First-principles data

r²SCAN run on In3AlZn2Zr2 in Fmmm, No. 69 finished: density of states N(E) averaged over approximately E_F ± 0.4 eV = 0.253 states/eV per atom, largest normal-mode wavenumber at the simulation cell's Brillouin-zone center = 283.2 1/cm, excess enthalpy over a mechanical mixture of P4/mmm ZrZnAl2 and P4/mmm ZrZnIn2 = 23.37 meV per atom